| Compound | Symmetry | Theory | Calculated band gap of the free-standing monolayer [eV] |
|---|---|---|---|
| HfSSe$_2$ | P2$_1$/m | optB86b-vdW | 0.32 |